First-principles data

compound & symmetry & case & functional & mean electron effective mass [electron masses] \\
\hline
ordered Ga$_{0.5}$Al$_{0.5}$P & Pmc2$_1$, #26 & under uniaxial strain of -1.2% in the [001] direction & GGA-PBE & 0.32 \\
InAlO$_3$ & R-3c, #167 & - & GGA-PBE & 0.28 \\
CdHgSnS$_4$ & I-4, #82 & - & GGA-PBE & 0.16 \\
lutetium hafnate pyrochlore & - & - & GGA-PBEsol & 0.50 \\